Calculated properties

Formula; Symmetry; Theory; Result
luzonite-type In0.25Ga0.75As; -; DFT-r2SCAN; me* 0.03 m_e
TaWMoNi; F-43m; MACE-MPA-0 (machine-learned potential); "G_VRH 43.16 GPa; Young's modulus (Voigt–Reuss–Hill average) 122.5 GPa; C11 276.2 GPa; C12 241.5 GPa; C44 78.04 GPa; Hill-averaged Poisson ratio 0.419"
TaNbAl6; Cmmm; DFT-PBEsol; θD from elastic constants 572.8 K
SbNbP2Br2; P-6m2; DFT (LDA); enthalpy of formation -0.2 eV/atom